Computed values

crystal; symmetry; functional; result
Ga5Al3P5As3; P3m1; r2SCAN; "density 3.951 g/cm³; mean distance to the nearest neighbour 2.386 Å; lattice constant a 3.905 Å; lattice constant c 25.75 Å; mean distance from the Ga site to its 4 nearest neighbours 2.396 Å"
IrGa2; Fm-3m; r2SCAN; "density 10.84 g/cm³; mean distance to the nearest neighbour 2.546 Å; lattice constant a 5.880 Å; mean distance from the Ga site to its 4 nearest neighbours 2.546 Å"